transition-state theory on r2SCAN+rVV10 predicts that the reaction Cu(dmap)2 → Cu(dmap)* + dmap* (Cu(dmap)2 = bis(1-dimethylamino-2-propoxo)copper) on Ru(0001) (clean surface) (A = 1.57 nm², P = 10 Pa) (remark: this method missed its lab check on sticking probabilities; a higher saddle may lie on the way; the adsorbed molecule has a nearly broken bond; the product can fall back, so it assumes a further step that takes 1 s; with estimated vibrations) has a lg(r_net / s⁻¹) per site, competing pathways excluded, T = 150 °C of -0.9, a lg(r_net / s⁻¹) per site, competing pathways excluded, T = 250 °C of 1.6, a lg(r_net / s⁻¹) per site, competing pathways excluded, T = 350 °C of 1.8 and a lg(r_net / s⁻¹) per site, competing pathways excluded, T = 450 °C of 1.4. transition-state theory on optB88-vdW//r2SCAN+rVV10 gives the reaction [C9H17N2]* + Ru(tmm)(CO)3 → [C9H17N2]Ru(tmm)(CO)2* + CO (Ru(tmm)(CO)3 = tricarbonyl(trimethylenemethane)ruthenium) at a full inhibitor layer of 1,3-diisopropylimidazol-2-ylidene (bound by IiPr + H* → C9H17N2*; 0.7 per nm²) on methylated amorphous SiO2 (a model of SiOCH), with 2.8 Si-CH3 and 1.4 OH per nm² (1.45 nm² cell, gas at 10 Pa) (remark: not checked against measurements; a higher saddle may lie on the way; a product has no bond to the surface, and might desorb; an upper limit; assumes that the by-product leaves freely; from a constrained structure, not a true saddle; one patch of a glass that a learned potential made; the final products' energy is unknown; the slab may have a lower form; with estimated vibrations) a lg(r_net / s⁻¹) per site, competing pathways excluded, T = 150 °C of -23.1, a lg(r_net / s⁻¹) per site, competing pathways excluded, T = 250 °C of -18.8 and a lg(r_net / s⁻¹) per site, competing pathways excluded, T = 350 °C of -15.9.